First-principles data

According to DFT-r2SCAN, Y2RuIrGe2 (Pmc21) has a shear modulus G of 62.1 GPa, a Young's modulus (Y) of 162 GPa, a Poisson's ratio ν of 0.30, a density of 9.14 g/cm3, an incompressibility K of 137 GPa and a universal anisotropy of 0.62.
According to DFT-HSE06, monoclinic CsAuTl (P21/c, No. 14) has a theoretical bandgap energy of 0.00 eV.
At the DFT-r2SCAN level, hexagonal TiPdP (P-62m, No. 189) shows a density of states at the Fermi level of 0.47 per eV per atom.
According to r2SCAN shifted to the HSE06 gap, KTlRhF6 (P312) has a refractive index in the long-wavelength limit of 2.78, an electronic dielectric constant of 7.72, a birefringence in the long-wavelength limit of 1.354, a birefringence (λ = 589 nm) of 1.582, a direct absorption edge (α = 1 μm⁻¹) of 1.02 eV and a theoretical excess of the optical onset over the energy gap of 0.17 eV.